In4Al2P3As3 (space group Pmm2), -2% biaxial strain in the (001) plane by PET-OMat-S (machine-learned potential) => energy relative to the unstrained cell 5.861 meV/atom, mean in-plane stress, positive in tension -1.847 GPa
In2P2Pb (space group Cmcm), [100] axis strained uniaxially by +1.6% by PBE => energy relative to the unstrained cell 2.175 meV/atom, uniaxial stress, positive in tension 1.592 GPa
Mo2Ta2W (space group Fmmm), -1.5% (001) biaxial strain by PET-OMat-S (machine-learned potential) => energy relative to the unstrained cell 8.081 meV/atom, mean in-plane stress, positive in tension -5.300 GPa
F3NaZn (space group Pnma), (001) plane strained biaxially by +3%, remaining dimensions unchanged by r2SCAN => energy relative to the unstrained cell 10.26 meV/atom, mean in-plane stress, positive in tension 4.991 GPa
PbS5Sn4 (space group I4/mmm), +0.8% (001) biaxial strain by MACE-MPA-0 (machine-learned potential) => energy relative to the unstrained cell 1.297 meV/atom, mean in-plane stress, positive in tension 1.003 GPa
tetragonal BaO3Ti (space group P4mm), +2% (110) biaxial strain by MACE-MPA-0+D3(BJ) (machine-learned potential) => energy relative to the unstrained cell 8.429 meV/atom, mean in-plane stress, positive in tension 4.923 GPa
C2TaV (space group P-6), -2.4% (11-20) biaxial strain by MACE-MPA-0 (machine-learned potential) => energy relative to the unstrained cell 11.07 meV/atom, mean in-plane stress, positive in tension -6.993 GPa
Hf2O6Ti (space group C222), shear strain of +3.6% between the [100] and [010] directions by rev-vdW-DF2+U (remark: doubtful: it includes the strain energy of another functional's geometry) => energy relative to the unstrained cell 1.331 meV/atom
ordered LiCd0.5Zn0.5F3 (space group R3), (11-20) plane strained biaxially by -1.5%, remaining dimensions unchanged by vdW-DF2 => energy relative to the unstrained cell 2.136 meV/atom, mean in-plane stress, positive in tension -2.193 GPa
As4Li7V (space group C2/c), shear strain of +1.2% between the [100] and [010] directions by PBEsol => energy relative to the unstrained cell 0.213 meV/atom, shear stress 0.323 GPa
Ni6AuCu2Sn3 (space group P-3m1), +1% biaxial strain in the (0001) plane by MACE-MPA-0 (machine-learned potential) => energy relative to the unstrained cell 2.346 meV/atom, mean in-plane stress, positive in tension 2.682 GPa
AgCuZn2 (space group P4/mmm), +1.5% uniaxial strain along [110] by MACE-MPA-0 (machine-learned potential) => energy relative to the unstrained cell 0.480 meV/atom, uniaxial stress, positive in tension 0.737 GPa
Ga5AlP5As (space group Cm), -1% biaxial strain in the (001) plane by MACE-MPA-0 (machine-learned potential) => energy relative to the unstrained cell 1.639 meV/atom, mean in-plane stress, positive in tension -1.266 GPa
ordered Sn0.5Ge0.5 (space group I-4m2), -1% (110) biaxial strain by GFN1-xTB (tight binding) => energy relative to the unstrained cell 2.245 meV/atom, mean in-plane stress, positive in tension -1.833 GPa
ordered W0.25Mo0.75O3 (space group Pm), +1.5% (001) biaxial strain by rev-vdW-DF2 => energy relative to the unstrained cell 4.229 meV/atom, mean in-plane stress, positive in tension 3.566 GPa
CdMn2Te3 (space group P3m1), -2% uniaxial strain along [0001] by MACE-MPA-0 (machine-learned potential) => energy relative to the unstrained cell 1.027 meV/atom, uniaxial stress, positive in tension -0.596 GPa